Calculated properties

MnB2 (R-3m) by r2SCAN => crystal density 5.33 g/cm3, signed distance to the hull of all other phases (positive above) 80 meV atom⁻¹, atomization energy per atom 5.46 eV/atom, N(EF) 0.30 per eV per atom [lab value: MnB2 (hexagonal, P6/mmm): density = 5.3 g/cm³ (298 K)]
IrMoO5 (Cmc21, No. 36) by r2SCAN+rVV10 => crystal density 7.65 g/cm3, signed distance to the hull of all other phases (positive above) 132 meV atom⁻¹, atomization energy per atom 5.46 eV/atom, N(EF) 0.21 per eV per atom
Sc5MgSi (P-1, No. 2) by r2SCAN => crystal density 2.90 g/cm3, signed distance to the hull of all other phases (positive above) 75 meV atom⁻¹, atomization energy per atom 4.03 eV/atom, N(EF) 0.80 per eV per atom
Y2SnBi (R-3m, No. 166) by r2SCAN => crystal density 6.81 g/cm3, signed distance to the hull of all other phases (positive above) 107 meV atom⁻¹, N(EF) 0.50 per eV per atom
BiAlRuTe5 (Cm, No. 8) by r2SCAN+rVV10 => crystal density 6.53 g/cm3, signed distance to the hull of all other phases (positive above) 168 meV atom⁻¹, atomization energy per atom 3.42 eV/atom
V3AlBi (R3m, No. 160), nonmagnetic calculation by r2SCAN+rVV10 => crystal density 7.17 g/cm3, atomization energy per atom 4.30 eV/atom, N(EF) 0.606 per eV per atom
Zr3Si (P42/n) by r2SCAN => crystal density 6.07 g/cm3, signed distance to the hull of all other phases (positive above) 24 meV atom⁻¹, N(EF) 1.02 per eV per atom
La3Co8Tl2 (P-3m1, No. 164) by r2SCAN => crystal density 8.54 g/cm3, signed distance to the hull of all other phases (positive above) 236 meV atom⁻¹, atomization energy per atom 4.09 eV/atom, N(EF) 0.73 per eV per atom
KMnFe4O8 (P21/c, No. 14) by r2SCAN+U => crystal density 4.31 g/cm3, signed distance to the hull of all other phases (positive above) 60 meV atom⁻¹
CaFeRuO4 (Pnma, No. 62) by r2SCAN+U => crystal density 5.72 g/cm3, signed distance to the hull of all other phases (positive above) 79 meV atom⁻¹
LiAt (F-43m) by r2SCAN+rVV10 => crystal density 5.10 g/cm3, signed distance to the hull of all other phases (positive above) 11 meV atom⁻¹
ZrO(C2O4) (Cccm) by r2SCAN+rVV10 => crystal density 2.80 g/cm3, signed distance to the hull of all other phases (positive above) 107 meV atom⁻¹, atomization energy per atom 6.55 eV/atom
Ga2GeSb (P3m1, No. 156) by r2SCAN+rVV10 => crystal density 5.49 g/cm3, signed distance to the hull of all other phases (positive above) 64 meV atom⁻¹, atomization energy per atom 3.27 eV/atom, N(EF) 0.11 per eV per atom
Ca3LaNi2Co2N4 (Cmm2, No. 35) by PBEsol => crystal density 5.18 g/cm3, signed distance to the hull of all other phases (positive above) 16 meV atom⁻¹, N(EF) 0.48 per eV per atom
Ge2MoN4 (Imma) by r2SCAN => crystal density 6.69 g/cm3, signed distance to the hull of all other phases (positive above) 237 meV atom⁻¹, atomization energy per atom 4.71 eV/atom, N(EF) 0.32 per eV per atom
Y2IrO5 (P21/c, No. 14) by r2SCAN => crystal density 7.44 g/cm3, signed distance to the hull of all other phases (positive above) 78 meV atom⁻¹, atomization energy per atom 6.41 eV/atom